Calculated properties

| Formula | Symmetry | Method | Result |
|---|---|---|---|
| As3BrHg2 | C2/c | r²SCAN+rVV10 | lowest zone-center optical phonon frequency 31 cm⁻¹; ω_max(Γ) with LO–TO splitting 263 cm⁻¹; mean infrared-active phonon frequency 66 cm⁻¹ |
| rubidium hydrogen selenide | P21/m | hybrid DFT (HSE06) | calculated E_g (direct) 3.64 eV |
| Nb2O7RaSr | Cmc21 | DFT (r2SCAN) | E_form -3.1 eV per atom |
| La2Yb | Immm | PBEsol with the coupling to phonons | electronic heat capacity coefficient γ_el 26.16 mJ/(mol K²) |
| GaGeIr | F-43m | DFT (PBEsol) | total magnetic moment per atom 0.0 μB per atom |
| rock-salt cuprous iodide | - | DFT (r2SCAN) | total magnetic moment per atom 0.0 μB per atom |
| Nb2Ti | Fmmm | DFT (r2SCAN) | total magnetic moment per atom 0.0 μB per atom |
| KNaO | P4/nmm | DFT (r2SCAN) | theoretical density 2.67 g/cc; decomposition energy (negative if stable) 2 meV per atom; energy of cohesion 2.85 eV per atom |